Calculated properties

PET-MAD-S 1.6 (machine-learned potential) run on Sr4Sb2S in #139 finished: polycrystalline shear modulus in the Voigt-Reuss-Hill approximation = 13.52 GPa, Hill-averaged Young's modulus = 36.15 GPa, C11 = 91.62 GPa, C12 = 1.33 GPa, C13 = 14.00 GPa, C33 = 90.17 GPa
PET-OMat-S (machine-learned potential) run on PdFeO2 in R-3m finished: polycrystalline shear modulus in the Voigt-Reuss-Hill approximation = 64.47 GPa, Hill-averaged Young's modulus = 168.7 GPa, C11 = 210.5 GPa, C12 = 81.42 GPa, C13 = 88.82 GPa, C33 = 460.3 GPa
PET-OMat-S (machine-learned potential) run on Ta3VNi2 in #42 finished: polycrystalline shear modulus in the Voigt-Reuss-Hill approximation = 70.60 GPa, Hill-averaged Young's modulus = 189.6 GPa, VRH Poisson's ratio = 0.343, polycrystalline longitudinal sound velocity = 4.749 km s⁻¹, polycrystalline transverse sound velocity = 2.321 km s⁻¹, Θ_D (elastic) = 314.6 K
DFT-r2SCAN run on Mg2BO3F in #167 finished: polycrystalline shear modulus in the Voigt-Reuss-Hill approximation = 19.36 GPa, Hill-averaged Young's modulus = 53.74 GPa, C11 = 163.1 GPa, C12 = 68.41 GPa, C13 = 54.11 GPa
PET-OMat-S+D3(BJ) (machine-learned potential) run on KHCl2 in #166, lattice fixed to that of KHBr2 finished: polycrystalline shear modulus in the Voigt-Reuss-Hill approximation = 2.79 GPa, Hill-averaged Young's modulus = 6.96 GPa, C11 = 7.15 GPa, C12 = 2.35 GPa, C13 = 2.03 GPa, C33 = 16.21 GPa
DFT-r2SCAN run on vacancy-ordered double perovskite cesium hexabromoplatinate(IV) in #225 finished: polycrystalline shear modulus in the Voigt-Reuss-Hill approximation = 6.76 GPa, Hill-averaged Young's modulus = 16.98 GPa, C11 = 18.27 GPa, C12 = 8.29 GPa, C44 = 8.28 GPa
DFT-PBEsol run on Zr3Pt3Ge2Si in P-62m finished: polycrystalline shear modulus in the Voigt-Reuss-Hill approximation = 83.05 GPa, Hill-averaged Young's modulus = 217.5 GPa, C11 = 293.1 GPa, C12 = 142.3 GPa, C13 = 142.6 GPa, C33 = 274.6 GPa
PET-OMat-S (machine-learned potential) run on Zn4BiAs2 in #1 finished: polycrystalline shear modulus in the Voigt-Reuss-Hill approximation = 14.23 GPa, Hill-averaged Young's modulus = 36.75 GPa, VRH Poisson's ratio = 0.291, polycrystalline longitudinal sound velocity = 2.678 km s⁻¹, polycrystalline transverse sound velocity = 1.453 km s⁻¹, Θ_D (elastic) = 172.7 K